Simulation summary

We ran r²SCAN on Sb substituting for Si at the coincidence interface of Pnma NiSi(010) with Ta-terminated WC-type TaN(0001) (one solute atom per 1.42 nm², matched at 5:19 surface cells, rotated by 7.4°, TaN strained by 3.5% and -3%) (remark: not checked against measurements; an idealized interface, with no sites tried inside the TaN; the host has moments that may be an artifact; the conductor would break within itself first) and found that its free-surface segregation energy (substitutional, bulk NiSi reference, solute on the NiSi fracture face, negative = binding) is -2.23 eV.